Crystal & Space group & Case & observed & Functional & Remark & Result \\
\hline
PbSO$_3$ & Pnma & - & density = 6.468 g/cm³ & DFT (r2SCAN) & - & ρ 6.43 g/cm3; energy relative to the most stable decomposition products 95 meV atom⁻¹; cohesive energy E$_c$ 4.23 eV/atom \\
calcium cadmium zinc selenide Ca$_2$CdZn$_2$Se$_5$ & I-4m2 & (001)-oriented surface & - & r2SCAN+rVV10 & may be polar & surface formation energy 1.73 J m⁻² \\
Cu2ZnIn2S5 & I-42d & (112) surface & - & r2SCAN+rVV10 & may be polar & surface formation energy 0.74 J m⁻² \\
Hf-Au compound HfAu$_9$ & C2/m & - & - & DFT (r2SCAN) & - & bulk modulus 156 GPa \\
Ta-Ru-Rh compound Ta$_5$Ru$_6$Rh & Immm & (100)-oriented surface & - & DFT (PBEsol) & - & electron work function 4.71 eV \\
Ti3CO & C2/c & (110) surface & - & the study of adsorption in HSE06+D4 (starting from r2SCAN's structures) & - & hydrogen adsorption energy E$_{ads}$ at the HSE06-D4 level -1.59 eV \\
copper mercury gallium selenide CuHg$_2$GaSe$_4$ & I-42m & (001)-oriented surface & - & r2SCAN+rVV10 & - & surface formation energy 0.35 J m⁻² \\
KSn2Br5 & I4/mcm & (101) surface & - & r2SCAN+rVV10 & - & H$_2$O adsorption energy E$_{ads}$ from the exchange-correlation functional used in this trial -0.72 eV \\
Ni-Cu-Al compound NiCuAl & Cmcm & (001)-oriented surface, no spin & - & DFT (r2SCAN) & - & electron work function 4.78 eV \\
barium oxide Ba$_4$O$_3$ & R-3m & - & - & rev-vdW-DF2 & - & ρ 5.51 g/cm3; energy relative to the most stable decomposition products 46 meV atom⁻¹; total density of states (TDOS) at E$_F$ 0.43 per eV per atom \\
Mn3Ge5Br16 & Cm & - & - & DFT (r2SCAN) & - & heat of formation -0.81 eV/atom \\
Rh3B & Cmcm & - & - & DFT (r2SCAN) & - & average volume per atom 12.0 A^3/atom \\